DFT results

According to r2SCAN, an O vacancy in amorphous InGaZnO4 of low density (4.75 g/cm³) (mean over sites) (remark: a learned potential made the glass; not checked against measurements) has an Em,min for one vacancy hop, q = +2 of 0.66 eV.